DFT results

With r2SCAN, we obtain for PdAs2 (C2/c) (T/K = 300) a phononic part of the thermal conductivity of 21 W/(m·K), a κ_lat without phonon-isotope scattering of 22 W/(m·K), a lattice thermal conductivity at a grain size of 100 nm of 9.8 W/(m·K), a lattice thermal diffusivity α_L of 11 mm²/s, a C_V/V of 1.94 MJ/(m³ K) and a specific-heat-weighted anharmonic phonon linewidth in percent of frequency of 0.43.